With rVV10, we obtain for Sc₂SnS₄ (space group No. 166) a lowest Γ-point phonon frequency excluding acoustic modes (imaginary reported as negative) of 11.91 cm⁻¹.

With r2SCAN+SOC, we obtain for TaNbGa₂ (space group No. 6) a density of states N(E) averaged over approximately EF ± 0.4 eV of 0.255 states/eV per atom and a NbGa–TaGa mixing energy (Cmcm endmembers as reference) of 0.734 meV per atom.

With SevenNet-l3i5 (machine-learned potential), we obtain for KNaMg2Sn4O10F2 (space group C2/m) a volume of 17 Å³/atom.

Calculations on BaMn₂NAs (space group No. 107) with GGA-PBEsol yield a density of states N(E) averaged over approximately EF ± 0.2 eV of 0.540 states/eV per atom, a degree of spin polarisation around EF of -24.52 %, a shear modulus (VRH average) of 41.81 GPa, a Hill-averaged Young's modulus of 109.9 GPa, a second-order elastic constant C11 of 179.8 GPa and a second-order elastic constant C12 of 88.80 GPa.